Computed values

When a substitutional gold dopant paired with a substitutional tin dopant in diamond cubic silicon (Fd-3m) (net magnetization 1 μB (q = 0), 0 μB (q = -1)) is calculated with r2SCAN meta-GGA (remark: this method missed its lab check), the transition level above valence band (0/-1) is 0.58 eV and the transition level below conduction band (0/-1) is 0.19 eV.
We ran HSE06 hybrid DFT on a platinum substitutional on tantalum in B-tantalum pentoxide (remark: spin-orbit coupling matters here, and is left out; less sure for a partly filled d or f shell; a charge may not be stable; an unsure finite-size correction; the host's gap is unsure) and found that its transition level above valence band (-3/-5) is 4.53 eV and its transition level below conduction band (-3/-5) is 0.22 eV.
When Rh on Ge's site in rutile GeO2 (P42/mnm) (net spin 2 μB at charge +1 and 1 μB at charge 0) is calculated with HISS (remark: this method missed its lab check), the transition level above valence band (+1/0) is 0.87 eV and the transition level below conduction band (+1/0) is 4.17 eV.
We ran HISS on a sulfur substitutional on carbon paired with a carbon vacancy in 4H-silicon carbide (P6$_{3}$mc) (hk configuration on C sites, total magnetic moment 1 μ_B for q = +3 and 0 μ_B for q = +2) (remark: the pair isn't bound at some charges; this method missed its lab check) and found that its transition level above valence band (+3/+2) is 0.89 eV and its transition level below conduction band (+3/+2) is 2.79 eV.